Computed values

With r2SCAN + T-matrix and Boltzmann transport, we obtain for Ge on the In site (Ge(In)) in rhombohedral IGZO (ZnInGaO4) in R3m (ordered model, charge +1, no free-carrier scattering, 1e20 defects/cm³, 300 K, relaxation-time approximation) (remark: this method missed its lab check on dopants that give free carriers; the defect's scattering is probably a little low; the real, disordered material conducts heat much less well) a phonon mean free path (MFP) at which cumulative κ reaches 50% of the total of 190 nm.